DFT results

| crystal | case | theory | remark | log10 of the reactive sticking coefficient at 300 °C, neglecting site blocking by the layer |
|---|---|---|---|---|
| the reaction Al(C2H5)3* → Al(C2H5)2* + C2H5* on Al-terminated RuAl(100) precovered with 1.9 PF3 per nm² | 1.07 nm² cell | harmonic transition-state theory on rev-vdW-DF2 | this method missed its lab check on clean surfaces' barriers; no saddle, and the path may rise further; may be too fast, as any rise to the separated fragments isn't counted | 0.0 |
| reaction Mo(CH2CHCH2)Cp(CO)2* → MoCp(CO)2* + CH2CHCH2* on Mo(110) precovered with 4.6 O per nm² | 1.75 nm² surface supercell | harmonic transition-state theory on RPBE//rev-vdW-DF2 | any barrier to entering the layer is left out; may be too fast, as any rise to the separated fragments isn't counted | 0.0 |
| reaction Ta(CH3)3Cl2* → Ta(CH2)(CH3)2Cl2* + H* on Al-terminated Al3Ta(110) precovered with 3.6 CH3CH(CH2)CH3 per nm² | 1.4 nm² surface supercell | harmonic transition-state theory on RPBE//rev-vdW-DF2 | the layer rearranges into a higher form than its reference, and a lower one may exist; may be too fast, as any rise to the separated fragments isn't counted | -38.9 |
| step (CH3)3CNH2* → CH3C(CH2)(CH3)NH2* + H* on p-cymene-precovered Ru(0001) (0.6 p-cymene/nm²) | 1.59 nm² cell, cymene: p-cymene | harmonic transition-state theory on rev-vdW-DF2 | this method missed its lab check on clean surfaces' barriers; any barrier to entering the layer is left out; may be too fast, as any rise to the separated fragments isn't counted | 0.0 |